DFT results

r2SCAN meta-GGA predicts that Au2HgSnSSe3 (Cm) has an energy of formation of -0.18 eV per atom.
DFT (PBEsol) gives Ti3TaNb2Mn3Ru3 (Cmm2) an energy of formation of -0.44 eV per atom.